crystal & space group & theory & surface energy [J/m2] \\
\hline
Ti2AsTe(10-10) surface & P-6m2 & r²SCAN & 0.88 \\